{"formula": "hexagonal S4TaW", "sg": "P-6m2", "case": "V_W⁰ center, 24-site supercell", "xc": "LDA", "density of states within about 0.4 eV of the Fermi energy [states/eV per atom]": 0.643}
{"formula": "hexagonal AlInN2Ti4", "sg": "P-6m2", "xc": "LDA", "density of states within about 0.4 eV of the Fermi energy [states/eV per atom]": 0.495}
{"formula": "tetragonal HMo", "sg": "P42/mmc", "case": "F_H center, doped with 25% fluorine", "xc": "PBE", "density of states within about 0.4 eV of the Fermi energy [states/eV per atom]": 0.519}
{"formula": "HfNi5", "sg": "F-43m", "case": "Au substituting for Ni (16-fold site), 1 in 20", "xc": "PBE", "remark": "doubtful", "density of states within about 0.4 eV of the Fermi energy [states/eV per atom]": 0.986}
{"formula": "PtNi3GeSi3", "sg": "Pm", "case": "Pd substituting for Ni (next to 2 Ge, 4 Ni and 4 Si), 16.7% Pd", "xc": "r2SCAN", "density of states within about 0.4 eV of the Fermi energy [states/eV per atom]": 0.275}
{"formula": "trigonal Hf2N6TiZr3", "sg": "P3m1", "case": "V_Hf⁰ center (site 2 of 2), 48-site supercell", "xc": "PBEsol", "density of states within about 0.4 eV of the Fermi energy [states/eV per atom]": 0.306}
{"formula": "trigonal CGe5", "sg": "P3m1", "xc": "PBEsol", "density of states within about 0.4 eV of the Fermi energy [states/eV per atom]": 0.132}
{"formula": "monoclinic GaInTe2", "sg": "P2/m", "case": "O_i⁰ center, 24-site supercell", "xc": "PBE", "density of states within about 0.4 eV of the Fermi energy [states/eV per atom]": 0.407}
{"formula": "Ni4AuCuSn2", "sg": "R-3m", "case": "neutral Cu-on-Au antisite, 32-atom cell", "xc": "PBE", "density of states within about 0.4 eV of the Fermi energy [states/eV per atom]": 0.519}
{"formula": "Mo6GaAl", "sg": "Pm-3", "case": "neutral Mo-on-Al antisite, 32-atom cell", "xc": "PBEsol", "density of states within about 0.4 eV of the Fermi energy [states/eV per atom]": 0.534}
{"formula": "tetragonal dinickel boride", "sg": "I4/mcm", "case": "Cu_Ni center, 1 out of 16", "xc": "PBEsol", "density of states within about 0.4 eV of the Fermi energy [states/eV per atom]": 0.592}
{"formula": "trigonal AlCuNi", "sg": "P3m1", "xc": "TPSS", "density of states within about 0.4 eV of the Fermi energy [states/eV per atom]": 0.573}
{"formula": "orthorhombic Ge2PdPt", "sg": "Pmn21", "xc": "r2SCAN+rVV10", "density of states within about 0.4 eV of the Fermi energy [states/eV per atom]": 0.254}
{"formula": "orthorhombic Ge8NbTi2V", "sg": "C222", "xc": "rev-vdW-DF2", "density of states within about 0.4 eV of the Fermi energy [states/eV per atom]": 0.433}
{"formula": "TiPtS2Se2", "sg": "P-3m1", "xc": "GFN1-xTB (tight binding)", "remark": "doubtful: it relaxed to a cell whose proportions differ from the given one's by over 8%", "density of states within about 0.4 eV of the Fermi energy [states/eV per atom]": 0.887}
{"formula": "K4PCl", "sg": "R-3m", "case": "C substituting for P, 1 in 4", "xc": "PBE+D4", "remark": "doubtful", "density of states within about 0.4 eV of the Fermi energy [states/eV per atom]": 0.309}
{"formula": "trigonal NbSe3TeW", "sg": "P3m1", "case": "W_Se⁰ center (site 1 of 3), 24-site supercell", "xc": "r2SCAN", "density of states within about 0.4 eV of the Fermi energy [states/eV per atom]": 0.586}
{"formula": "B2 nickel monoaluminide", "sg": "Pm-3m", "case": "Ga_Al center, 1 out of 16", "xc": "optB88-vdW", "density of states within about 0.4 eV of the Fermi energy [states/eV per atom]": 0.437}
{"formula": "cubic AlInNb6", "sg": "Pm-3", "xc": "PBEsol", "density of states within about 0.4 eV of the Fermi energy [states/eV per atom]": 1.228}
{"formula": "hcp Ir", "sg": "P63/mmc", "xc": "PBEsol", "density of states within about 0.4 eV of the Fermi energy [states/eV per atom]": 1.164}
{"formula": "hexagonal SmY", "sg": "P-6m2", "xc": "r2SCAN", "remark": "doubtful", "density of states within about 0.4 eV of the Fermi energy [states/eV per atom]": 1.674, "electron spin polarization in an energy window around EF [%]": 1.10}
{"formula": "trigonal CN2V2Zr", "sg": "P3m1", "case": "S_N center (next to 3 V and 3 Zr), doped with 25% sulfur", "xc": "rSCAN", "density of states within about 0.4 eV of the Fermi energy [states/eV per atom]": 0.629}
{"formula": "Pt3Au2Ag", "sg": "Amm2", "xc": "PBE", "density of states within about 0.4 eV of the Fermi energy [states/eV per atom]": 0.536}
{"formula": "ZrRuP", "sg": "P31m", "case": "Cu substituting for Ru, 1 in 9", "xc": "r2SCAN", "density of states within about 0.4 eV of the Fermi energy [states/eV per atom]": 0.462}